Ti5Si3O [P63/mcm] was studied in r2SCAN meta-GGA, where its ΔE_f equals -1.31 eV atom⁻¹.

YIrGa3 [P2_1/m] was studied in r2SCAN meta-GGA, where its ΔE_f equals -0.67 eV atom⁻¹.

Li2BaS2 [I4/mmm] was studied in r2SCAN meta-GGA, where its ΔE_f equals -1.85 eV atom⁻¹.

Within r2SCAN meta-GGA, DyCuCd [P-62m] is found to have a ΔE_f of -0.34 eV atom⁻¹.

Ba2ZrOSe3 [Immm] was studied in r2SCAN+rVV10, where its ΔE_f equals -2.46 eV atom⁻¹.

Within r2SCAN meta-GGA, Sr2Rh4Sn3Bi [P-4m2] is found to have a ΔE_f of -0.61 eV atom⁻¹.

Within r2SCAN+rVV10, CeSbS [P4/nmm] is found to have a ΔE_f of -1.74 eV atom⁻¹.

Within r2SCAN+rVV10, MgCl2·12H2O [P2_1/c] is found to have a ΔE_f of -1.18 eV atom⁻¹.

Within r2SCAN meta-GGA, BaLaZn2 [P4/mmm] is found to have a ΔE_f of -0.25 eV atom⁻¹.

ordered Sr0.75Ca0.25 [Pm-3m] was studied in r2SCAN meta-GGA, where its ΔE_f equals 0.01 eV atom⁻¹.

Within r2SCAN meta-GGA, Ba2Ca2Zn [I4/mmm] is found to have a ΔE_f of -0.07 eV atom⁻¹.

Sc2Zr3Zn2 [R3m] was studied in r2SCAN meta-GGA, where its ΔE_f equals -0.17 eV atom⁻¹.

NaVWO6 [Cm] was studied in r2SCAN meta-GGA, where its ΔE_f equals -2.40 eV atom⁻¹.

Within r2SCAN+rVV10, Cs3Rb3MgCl8 [R-3m] is found to have a ΔE_f of -2.26 eV atom⁻¹.

Within r2SCAN+rVV10, Pu2Br5 [P21/m] is found to have a ΔE_f of -1.94 eV atom⁻¹.

Within r2SCAN meta-GGA, Rh7Sn3B2 [Cmmm] is found to have a ΔE_f of -0.39 eV atom⁻¹.